Computed values

1. a-InGaZnO₄, Zn atom (neighbours O at 1.89, 2.00, 2.01 and 2.14 Å; nearest metal Zn at 3.10 Å), no defects, quench #6: LAK ΔSCF on r2SCAN geometries (remark: not checked against measurements; a learned potential made the glass) Zn 2p core-level shift (CLS) from the mean Zn binding energy in the pristine film -0.26 eV